## tetragonal Ba2ZrSnO6 (P4/mmm, tetragonal), (001) biaxial strain, ε = +2.4%
mBJ results
electron effective mass: 0.34 electron masses

## hexagonal InGaO3 (P63/mmc, hexagonal), (0001) biaxial strain, ε = +0.8%
PBE results
electron effective mass: 0.17 electron masses

## orthorhombic BaAg2SnS4 (I222, orthorhombic), (001) biaxial strain, ε = -0.5%
WC results
electron effective mass: 0.29 electron masses

## monoclinic GaAlO3 (Cm, monoclinic), +3% (100) biaxial strain, out-of-plane dimension fixed
PBEsol results
electron effective mass: 0.29 electron masses

## orthorhombic YScGaN3 (Imm2, orthorhombic)
BLYP results
electron effective mass: 0.42 electron masses

## In6Se5S, ultrathin sheet
SCAN results
electron effective mass: 0.20 electron masses

## rhombohedral YAlO3 (R32, rhombohedral), uniaxial strain ∥ [1-100]: -1.2%
WC results
electron effective mass: 0.48 electron masses

## trigonal GeBi4Te7 (P-3m1, trigonal)
LDA results
electron effective mass: 0.11 electron masses
measured: electron mass 0.27 m_e (298 K, conductivity mass, strongly degenerate n-type, plasma-edge reflectivity)

## orthorhombic LiLa4AuO8 (Cmmm, orthorhombic)
LDA results
electron effective mass: 0.54 electron masses

## spinel CdIn2S4, lattice fixed to that of MgIn2S4
PBE results
electron effective mass: 0.12 electron masses
measured: unstrained CdIn2S4 (Fd-3m): electron mass 0.17 m_e (Faraday effect)

## MoSSe (P-6m2)
rev-vdW-DF2 results
electron effective mass: 0.64 electron masses

## orthorhombic KScTi2O6 (Amm2, orthorhombic)
r²SCAN results
electron effective mass: 4.67 electron masses